Calculations on tetragonal Au3 In1 (space group I4/mmm) with r2SCAN yield a formation energy per atom of -0.13 eV atom⁻¹.
Calculations on cubic O6 Sb1 Sr2 Y1 (space group Fm-3m) with r2SCANh yield a formation energy per atom of -2.90 eV atom⁻¹.
With r2SCAN+rVV10, we obtain for tetragonal K2 Sb1 Te4 Tl1 (space group I-42m) a formation energy per atom of -0.61 eV atom⁻¹.
With r2SCAN, we obtain for rhombohedral At2 Cs1 Rb1 (space group R-3m) a formation energy per atom of -1.56 eV atom⁻¹.
With r2SCAN+U, we obtain for monoclinic Ag1 K1 O6 V2 (space group C2) a formation energy per atom of -2.06 eV atom⁻¹.
Calculations on tetragonal As1 Ge2 Ni2 Y1 (space group I4/mmm) (non-spin-polarized) with r2SCAN yield a formation energy per atom of -0.70 eV atom⁻¹.
With r2SCAN+U+rVV10, we obtain for Gd2MgMnO6 (space group R-3) a formation energy per atom of -3.16 eV atom⁻¹.
Calculations on monoclinic Ba1 Co2 K1 O5 (space group Cm) with r2SCAN+U yield a formation energy per atom of -1.63 eV atom⁻¹.
Calculations on tetragonal Pd1 Pt1 Sb2 Zn2 (space group P-4m2) with r2SCAN yield a formation energy per atom of -0.32 eV atom⁻¹.
In experiments on HgS (cinnabar, P3121), the formation enthalpy is -13.9 kcal/mol (298 K). Calculations on rock-salt HgS (space group Fm-3m) with PBE yield a formation energy per atom of 0.03 eV atom⁻¹.
Calculations on spinel cadmium aluminum selenide with r2SCAN yield a formation energy per atom of -0.92 eV atom⁻¹.
With r2SCANh, we obtain for LiScPb (space group F-43m) a formation energy per atom of -0.42 eV atom⁻¹.
Calculations on hexagonal Be5 Mn4 Ni3 (space group P-6m2) with r2SCAN yield a formation energy per atom of -0.18 eV atom⁻¹.
Calculations on tetragonal Au2 Hf2 Sn1 (space group P42/mnm) with r2SCAN yield a formation energy per atom of -0.43 eV atom⁻¹.
Calculations on Li5ZnSnSb (space group R3m) with r2SCAN+rVV10 yield a formation energy per atom of -0.52 eV atom⁻¹.
Calculations on trigonal Co1 Cu1 Sc2 Sn2 (space group P3m1) with r2SCAN yield a formation energy per atom of -0.50 eV atom⁻¹.